At the DFT-r2SCAN level, amorphous InGaZnO$_{4}$ (quenching rate = 3 K/ps) containing one interstitial O$_{2}$ molecule (void-adjacent site whose q = 0 configuration is triplet O$_{2}$ with neither O metal-bound) (remark: a learned potential made the glass; not checked against measurements, and a related check on crystals missed; one site in one model) shows an E$_{c}$ − ε(0/2−) of 0.13 eV, an E$_{c}$ − ε(0/−) of 0.34 eV and an E$_{c}$ − ε(−/2−) of -0.08 eV.